Calculated properties

With revPBE, we obtain for the (010) surface of Ti2SiTe6 (C2/m) (3.6 Å film) a calculated direct gap Eg,dir of 0.476 eV.

Calculations on HfTa2Mo2WC6 (Pm) with DFT-LDA yield a density of electronic states g(E) within roughly 0.4 eV on either side of the Fermi level of 0.393 states/eV per atom.

With GGA-PBEsol, we obtain for neutral V_{Zr} in ferroelectric orthorhombic ZrO2 (O-rich limit, 24-atom supercell) a ΔEf of 5.60 eV.

With r2SCAN meta-GGA, we obtain for In2AlN3 (Cmc21) a calculated width of the largest electronic gap close to EF of 1.069 eV and a calculated highest occupied to lowest unoccupied eigenvalue gap of 1.069 eV.